Computed values

Within r2SCAN+rVV10, Bi₈Se₃ (R3̄m) is found to have a N_6s(EF) of Bi in states/(eV·Bi atom) of 0.006, a N_6p(EF) of Bi in states/(eV·Bi atom) of 0.065 and a N_4p(EF) of Se in states/(eV·Se atom) of 0.020. Sn₃Y₂Sb (I4₁/amd) was studied in r²SCAN, where its N_4d(EF) of Y in states/(eV·Y atom) equals 0.40, its N_5s(EF) of Sn in states/(eV·Sn atom) equals 0.037, its N_5p(EF) of Sn in states/(eV·Sn atom) equals 0.26, its N_5s(EF) of Sb in states/(eV·Sb atom) equals 0.027 and its N_5p(EF) of Sb in states/(eV·Sb atom) equals 0.29. Within r²SCAN, IrMgSi₂ (Cmcm) is found to have a N_5d(EF) of Ir in states/(eV·Ir atom) of 0.25 and a N_3p(EF) of Si in states/(eV·Si atom) of 0.26. Within r2SCAN+rVV10, CoCrTe2 (P21/c) is found to have a N_3d(EF) of Co in states/(eV·Co atom) of 0.23, a N_3d(EF) of Cr in states/(eV·Cr atom) of 0.14, a N_5s(EF) of Te in states/(eV·Te atom) of 0.002 and a N_5p(EF) of Te in states/(eV·Te atom) of 0.082. LaYFe10 (Pmmm) was studied in r²SCAN, where its N_5d(EF) of La in states/(eV·La atom) equals 0.56, its N_4f(EF) of La in states/(eV·La atom) equals 0.051, its N_4d(EF) of Y in states/(eV·Y atom) equals 0.43 and its N_3d(EF) of Fe in states/(eV·Fe atom) equals 0.66. Within r²SCAN, NbNiRuRh (Pmmm) is found to have a N_4d(EF) of Nb in states/(eV·Nb atom) of 0.30, a N_3d(EF) of Ni in states/(eV·Ni atom) of 0.71, a N_4d(EF) of Ru in states/(eV·Ru atom) of 0.99 and a N_4d(EF) of Rh in states/(eV·Rh atom) of 0.80. Within r²SCAN, SnGa₂Ir₂RhY₃ (Amm2) is found to have a N_4d(EF) of Y in states/(eV·Y atom) of 0.58, a N_4d(EF) of Rh in states/(eV·Rh atom) of 0.40, a N_5d(EF) of Ir in states/(eV·Ir atom) of 0.38, a N_4s(EF) of Ga in states/(eV·Ga atom) of 0.030, a N_4p(EF) of Ga in states/(eV·Ga atom) of 0.47 and a N_5s(EF) of Sn in states/(eV·Sn atom) of 0.033. Within r²SCAN, Al₂Ni₅ (Cccm) is found to have a N_3d(EF) of Ni in states/(eV·Ni atom) of 0.58 and a N_3p(EF) of Al in states/(eV·Al atom) of 0.15. MoTa₂Ti (P4/mmm) was studied in r²SCAN, where its N_3d(EF) of Ti in states/(eV·Ti atom) equals 1.37, its N_5d(EF) of Ta in states/(eV·Ta atom) equals 0.86 and its N_4d(EF) of Mo in states/(eV·Mo atom) equals 0.73. Within r2SCAN+rVV10, Nb₃Ga₂S₆ (R32) is found to have a N_4s(EF) of Ga in states/(eV·Ga atom) of 0.030, a N_4p(EF) of Ga in states/(eV·Ga atom) of 0.046, a N_4d(EF) of Nb in states/(eV·Nb atom) of 0.71 and a N_3p(EF) of S in states/(eV·S atom) of 0.072. La2Ni4InAs3 (P-4m2) was studied in r²SCAN, where its N_5d(EF) of La in states/(eV·La atom) equals 0.45, its N_4f(EF) of La in states/(eV·La atom) equals 0.093, its N_3d(EF) of Ni in states/(eV·Ni atom) equals 0.57, its N_5s(EF) of In in states/(eV·In atom) equals 0.082, its N_5p(EF) of In in states/(eV·In atom) equals 0.30 and its N_4s(EF) of As in states/(eV·As atom) equals 0.028. Within r²SCAN, GaZn₂Ca (Amm2) is found to have a N_3d(EF) of Ca in states/(eV·Ca atom) of 0.41, a N_3d(EF) of Zn in states/(eV·Zn atom) of 0.007, a N_4s(EF) of Ga in states/(eV·Ga atom) of 0.025 and a N_4p(EF) of Ga in states/(eV·Ga atom) of 0.34. Mn₄ZrSi₂ (P4₂/mnm) was studied in r²SCAN, where its N_4d(EF) of Zr in states/(eV·Zr atom) equals 0.49, its N_3d(EF) of Mn in states/(eV·Mn atom) equals 0.59 and its N_3p(EF) of Si in states/(eV·Si atom) equals 0.14. Within r²SCAN, TiHf₄Sc (C2) is found to have a N_3d(EF) of Sc in states/(eV·Sc atom) of 0.53, a N_5d(EF) of Hf in states/(eV·Hf atom) of 0.51 and a N_3d(EF) of Ti in states/(eV·Ti atom) of 0.89. Rh2FeIn (P4/mmm) was studied in r²SCAN, where its N_4d(EF) of Rh in states/(eV·Rh atom) equals 0.38, its N_3d(EF) of Fe in states/(eV·Fe atom) equals 0.49, its N_5s(EF) of In in states/(eV·In atom) equals 0.017 and its N_5p(EF) of In in states/(eV·In atom) equals 0.082. AuPd₃B (Pm3̄m) was studied in r²SCAN, where its N_4d(EF) of Pd in states/(eV·Pd atom) equals 0.065, its N_5d(EF) of Au in states/(eV·Au atom) equals 0.028 and its N_2p(EF) of B in states/(eV·B atom) equals 0.092. Mn5B3 (I4/mcm) was studied in r²SCAN, where its N_3d(EF) of Mn in states/(eV·Mn atom) equals 0.54 and its N_2p(EF) of B in states/(eV·B atom) equals 0.079. Sr₂GeAsP (P2₁/m) was studied in r2SCAN+rVV10, where its N_4d(EF) of Sr in states/(eV·Sr atom) equals 0.20, its N_4s(EF) of Ge in states/(eV·Ge atom) equals 0.077, its N_4p(EF) of Ge in states/(eV·Ge atom) equals 0.37, its N_4s(EF) of As in states/(eV·As atom) equals 0.003, its N_4p(EF) of As in states/(eV·As atom) equals 0.16 and its N_3p(EF) of P in states/(eV·P atom) equals 0.29. Within r²SCAN, Sc2CrZrS6 (R3) is found to have a N_3d(EF) of Sc in states/(eV·Sc atom) of 0.23, a N_3d(EF) of Cr in states/(eV·Cr atom) of 1.12, a N_4d(EF) of Zr in states/(eV·Zr atom) of 0.66 and a N_3p(EF) of S in states/(eV·S atom) of 0.086. GaZn₂Y (Amm2) was studied in r²SCAN, where its N_4d(EF) of Y in states/(eV·Y atom) equals 0.68, its N_3d(EF) of Zn in states/(eV·Zn atom) equals 0.011, its N_4s(EF) of Ga in states/(eV·Ga atom) equals 0.027 and its N_4p(EF) of Ga in states/(eV·Ga atom) equals 0.23. Within r²SCAN, Al₅MnZr (P4/mmm) is found to have a N_4d(EF) of Zr in states/(eV·Zr atom) of 0.55, a N_3d(EF) of Mn in states/(eV·Mn atom) of 0.62 and a N_3p(EF) of Al in states/(eV·Al atom) of 0.14. Within r²SCAN, RhTi₃Ge₂ (Immm) is found to have a N_3d(EF) of Ti in states/(eV·Ti atom) of 1.17, a N_4d(EF) of Rh in states/(eV·Rh atom) of 0.54, a N_4s(EF) of Ge in states/(eV·Ge atom) of 0.015 and a N_4p(EF) of Ge in states/(eV·Ge atom) of 0.17. Zr₂MnSe₄ (C2/m) was studied in r²SCAN, where its N_3d(EF) of Mn in states/(eV·Mn atom) equals 0.13, its N_4d(EF) of Zr in states/(eV·Zr atom) equals 0.76 and its N_4p(EF) of Se in states/(eV·Se atom) equals 0.085. Ca4Mg2Ag5 (Ibam) was studied in r²SCAN, where its N_3d(EF) of Ca in states/(eV·Ca atom) equals 0.57 and its N_4d(EF) of Ag in states/(eV·Ag atom) equals 0.028.